First-principles data

* tetragonal Hf₅Au₃ in P4/mmm, +3% shear strain between [110] and [001]: r²SCAN average nearest-neighbor distance ⟨dNN⟩ 2.894 angstrom, min. Hf–1NN distance 2.879 angstrom, largest Hf–ligand distance in the first coordination shell 3.232 angstrom
* monoclinic CsHS in P2₁/m, on the lattice of CsHSe: HSE06 average nearest-neighbor distance ⟨dNN⟩ 2.034 angstrom, average distance from the S site to its first coordination shell 1.344 angstrom
* monoclinic MgCrF₅ in C2/c, spins up-down-up-down: PBEsol average nearest-neighbor distance ⟨dNN⟩ 1.895 angstrom
* NbWAu8 in P4/m, on the lattice of NbWPd8: r²SCAN average nearest-neighbor distance ⟨dNN⟩ 2.724 angstrom, ⟨dNN⟩ (Au site, 12-fold coordination) 2.776 angstrom
* monoclinic Tl₂Cu₂ZrSe₄ in C2/m, +1% biaxial strain in the (001) plane, other dimensions held: HSE06 average nearest-neighbor distance ⟨dNN⟩ 2.658 angstrom, min. Se–1NN distance 2.449 angstrom, largest Se–ligand distance in the first coordination shell 2.727 angstrom
* orthorhombic Fe₆Mn₅Ni in Immm, on the lattice of Fe6Pt5Ni: PBEsol average nearest-neighbor distance ⟨dNN⟩ 2.618 angstrom, ⟨dNN⟩ (Mn site, 12-fold coordination) 2.641 angstrom
* orthorhombic CuInSnSe₄ in Imma, on the lattice of CuInSnS4: r²SCAN average nearest-neighbor distance ⟨dNN⟩ 2.376 angstrom, ⟨dNN⟩ (Se site, 4-fold coordination) 2.541 angstrom
* TiTaNiCu2 in P4/nmm, -3.6% biaxial strain in the (110) plane, other dimensions held: r²SCAN average nearest-neighbor distance ⟨dNN⟩ 2.452 angstrom, min. Ni–1NN distance 2.409 angstrom, largest Ni–ligand distance in the first coordination shell 2.569 angstrom